Simulation summary

Compound  Space group  Theory  Result
trigonal KPbYCl6 (potassium lead yttrium chloride)  No. 163  r²SCAN+rVV10  Y–Cl nearest-neighbor distance 2.64 Å; Pb–Cl nearest-neighbor distance 2.89 Å; K–Cl nearest-neighbor distance 3.10 Å
orthorhombic Mg2Mn3O8 (magnesium manganese oxide)  No. 31  r²SCAN+U  Mn–O nearest-neighbor distance 1.85 Å; Mg–O nearest-neighbor distance 1.94 Å